Computed values

| formula | case | method | remark | result |
|---|---|---|---|---|
| gaseous SiH2N(CH3)2 | - | ωB97M-V//ωB97X-D3(BJ) | - | ground-state spin multiplicity 2 |
| GeH<sub>4</sub> on fluorinated α-Al<sub>2</sub>O<sub>3</sub>(0001) with 15.3 bridging F/nm² | coverage 0.73 × 10¹⁴ cm⁻², molecular state | r2SCAN+rVV10 | - | deformation energy of the surface 0.00 eV; deformation energy of the adsorbate 0.00 eV; interaction energy of the deformed adsorbate and surface -0.16 eV; nonlocal dispersion term of the adsorption energy -0.12 eV; zero-point energy change on adsorption 0.03 eV; highest harmonic wavenumber of the adsorbate 2173 cm-1 |
| O-doped Σ13 (510)[001] symmetric tilt GB in fcc Cu | segregant areal density 1.02 nm^-2 | DFT (PBEsol) | the same calculation in r2SCAN missed its lab check | segregation energy from its most stable site in bulk Cu (negative if bound) (most stable site) -1.32 eV |
| low-density a-InGaZnO<sub>4</sub> (ρ = 5.24 g/cm³) | O atom (neighbours Ga at 1.84 Å (which has 4 O), Ga at 1.84 Å (4 O), Zn at 2.02 Å (4 O)), sample 7, generated by quenching, no defect introduced | DFT (r2SCAN) | not checked against measurements; a learned potential made the glass | initial-state O 1s binding-energy shift (relative to its element's mean in the defect-free film) 0.42 eV |